Computed values

Task: estimate the r2SCAN meta-GGA result for threefold-coordinated Si (three Si neighbours) with added OH, close to the interface of HfSiO4 on Si(001) (0.7 Å into the Si from interface 1, the upper (001) face of Si against HfSiO4) (remark: one site in one model; its depth differs with its charge; this method missed its lab check).
Answer: equilibrium O-H bond length, charge state 0 0.971 Å, harmonic O-H stretch wavenumber, charge state 0 3525 cm^-1, anharmonic O–H stretch-mode frequency at charge state 0 3254 cm^-1, harmonic ν(O-D) at q = 0 2567 cm^-1 and anharmonic O-D stretch wavenumber at charge state 0 2423 cm^-1